Ga<sub>2</sub>Ge<sub>2</sub>Te in I4<sub>1</sub>/amd, tetragonal, (215) surface plane by DFT (r2SCAN) -> vacuum work function 4.71 eV
MoMnC in P2/m, (111) surface by DFT (r2SCAN) -> vacuum work function 4.71 eV
niobium(III) oxide in R-3c, rhombohedral, (10-11) surface plane by DFT (r2SCAN) -> vacuum work function 3.34 eV
Nb2VSe9 in P21/m, (10-1) surface by r2SCAN+rVV10 -> vacuum work function 5.12 eV
Remeika phase Sn<sub>13</sub>Rh<sub>4</sub>Ca<sub>3</sub>, (211) surface plane by DFT (r2SCAN) -> vacuum work function 4.16 eV
Co<sub>3</sub>Mn<sub>2</sub> in R-3m, rhombohedral, (20-25) surface plane by DFT (r2SCAN) -> vacuum work function 3.83 eV
Fe<sub>9</sub>Si in P4/mmm, tetragonal, (101) surface plane by DFT (r2SCAN) -> vacuum work function 3.89 eV
zinc-blende cobalt mononitride, (110) surface plane by DFT (r2SCAN) -> vacuum work function 5.07 eV
Pb2MgIrO6 in C2/m, (100) surface by DFT (r2SCAN) -> vacuum work function 4.92 eV
ScCaO<sub>2</sub> in R-3m, rhombohedral, (0001) surface plane by DFT (r2SCAN) -> vacuum work function 3.54 eV
VCr<sub>2</sub>MnTe<sub>6</sub> in R-3, rhombohedral, (0001) surface plane by DFT (r2SCAN) -> vacuum work function 4.59 eV
Sn<sub>4</sub>GaMn<sub>3</sub>Zr<sub>3</sub> in P6<sub>3</sub>/mmc, hexagonal, (10-10) surface plane by DFT (r2SCAN) -> vacuum work function 4.14 eV
NbV3Cr4Al4 in P-3m1, (11-21) surface by DFT (r2SCAN) -> vacuum work function 4.35 eV
Hf3Ta3Bi2 in R32, (10-10) surface by DFT (r2SCAN) -> vacuum work function 3.59 eV
CoPo<sub>2</sub> in P-3m1, trigonal, (0001) surface plane, treated as non-magnetic by r2SCAN+rVV10 -> vacuum work function 4.64 eV
IrFeMn<sub>2</sub> in P4/mmm, tetragonal, (212) surface plane by DFT (r2SCAN) -> vacuum work function 4.38 eV
CoMnGe<sub>4</sub> in I4/m, tetragonal, (110) surface plane by DFT (r2SCAN) -> vacuum work function 4.81 eV
Nb11B2N5 in Pmn21, (130) surface by DFT (PBEsol) -> vacuum work function 3.73 eV
Th<sub>2</sub>Cr<sub>2</sub>LaN<sub>6</sub> in I4/mmm, tetragonal, (103) surface plane by DFT (PBEsol) -> vacuum work function 3.19 eV
Sn<sub>2</sub>Ge in C2/m, monoclinic, (21-1) surface plane by DFT (r2SCAN) -> vacuum work function 4.52 eV
Rh<sub>2</sub>Y<sub>3</sub>Sb<sub>3</sub> in P2<sub>1</sub>/m, monoclinic, (101) surface plane by DFT (r2SCAN) -> vacuum work function 3.43 eV
Ru<sub>3</sub>VHf<sub>2</sub> in P-3m1, trigonal, (10-10) surface plane by DFT (r2SCAN) -> vacuum work function 3.42 eV
Cd4TlBiAs4 in P2/m, (001) surface by DFT (r2SCAN) -> vacuum work function 3.74 eV
Mg<sub>3</sub>Sb<sub>2</sub>S in P-6m2, hexagonal, (11-21) surface plane by r2SCAN+rVV10 -> vacuum work function 5.31 eV
Fe<sub>7</sub>Si in Pm-3, cubic, (312) surface plane by DFT (r2SCAN) -> vacuum work function 4.05 eV
Hf8C2N3 in C2/m, (001) surface by DFT (r2SCAN) -> vacuum work function 3.86 eV
YReN3 in Pnma, (120) surface by DFT (r2SCAN) -> vacuum work function 4.62 eV
BaB<sub>6</sub>O in P4/mmm, tetragonal, (111) surface plane by DFT (r2SCAN) -> vacuum work function 3.84 eV
cobalt monosilicide in P2<sub>1</sub>/c, monoclinic, (10-1) surface plane, treated as non-magnetic by DFT (r2SCAN) -> vacuum work function 4.67 eV [observed: CoSi (P213): work function 4.87 eV (polycrystal)]
V<sub>5</sub>O<sub>6</sub> in C2/m, monoclinic, (10-1) surface plane by DFT (r2SCAN) -> vacuum work function 2.51 eV
AgSbTe in Pnma, orthorhombic, (100) surface plane by r2SCAN+rVV10 -> vacuum work function 4.51 eV
Sn<sub>2</sub>Fe<sub>4</sub>NbTi in P4/mmm, tetragonal, (211) surface plane by DFT (r2SCAN) -> vacuum work function 4.02 eV